Calculated properties

## amorphous InGaZnO4 generated with a cooling rate of 3 K/ps, O atom (bonded to 1 In and 3 Zn; 3.43 Å from the defect) at interstitial H (charge -1; as a hydroxyl; nearest metals Zn at 2.3 Å, Zn at 2.6 Å, Zn at 2.6 Å, In at 2.7 Å and Zn at 2.9 Å)
r²SCAN results
remark: not checked against measurements; a learned potential made the glass; metals trap two of the electrons, and in HSE06 such forms are almost never as stable as charge +1; includes a lasting rearrangement of the glass; without the cell's charged background, about 0.2 eV higher per unit of positive charge; with the core hole its sign may differ
initial-state chemical shift of the O 1s binding energy from its mean in the defect-free film: -0.04 eV
defect-induced initial-state shift in the O 1s binding energy of the same atom: 0.43 eV